Calculations on Sc5HfN6 (C2/m, No. 12) with DFT-PBEsol yield an elastic Debye temperature of 793.5 K.
Calculations on CaRhBi(001) (Pnma, No. 62) (slab thickness = 15.9 Å) with DFT-HSE06 yield a calculated band gap of 0.00 eV.
Calculations on In-site Ga in GdInO3 (P6_3cm, No. 185) (site fraction 1/6) with DFT-PBEsol yield a substitution energy of -0.73 eV.
With DFT-HSE06, we obtain for fluorite PaO2(110) (slab thickness = 9.5 Å) a density of states within about 0.2 eV of the Fermi level of 0.419 states/eV per atom.
Calculations on S-site Se (next to 1 Ca and 3 Mo) in Chevrel phase CaMo6S8 (site fraction 1/16) with GFN1-xTB (tight binding) yield a density of states within about 0.4 eV of the Fermi level of 0.694 states/eV per atom.
With mBEEF, we obtain for Sr-site Nb (10-fold site) in Sr3V2O8 (R-3m, No. 166) (site fraction 1/6) a net spin moment of the cell of 3 μB and a largest spin moment on one atom of 1.920 μB.
With DFT-r2SCAN, we obtain for Y3CBi(101) (P4/mbm, No. 127) (slab thickness = 7.9 Å) a mean distance to the nearest neighbour of 2.478 Å, a distance between the film's outermost nuclei of 7.576 Å and a shortest distance between two atoms of 2.163 Å.
Calculations on Se-site Br (site 7 of 10) in ZrSnPt3Se10 (P3m1, No. 156) (site fraction 1/30) with vdW-DF2 yield a substitution energy of 0.08 eV.
With vdW-DF3-opt2, we obtain for Ca10N4Se3S (P1, No. 1) an energy of mixing from Ca5N2Se2 and Ca5N2S2 in the C2/m structure of 1.209 meV/atom.
With DFT-r2SCAN, we obtain for neutral Pd on the Au site (next to 1 Al, 7 Au and 4 Pd) in PdAu3Al (C2/m, No. 12) (calculated in a cell of 30 atoms) a mean outward shift of the defect site's first shell of neighbours of -0.020 Å and a largest shift of a host atom of 0.066 Å.
With r2SCAN+D3(BJ), we obtain for Se-site S (3-fold site) in BiSb5Se2Te7 (P3m1, No. 156) (site fraction 1/6) a substitution energy of 0.04 eV.
Calculations on Ti3InN (C2/m, No. 12) with PET-OMAD-S (machine-learned potential) yield a bulk modulus of 129 GPa.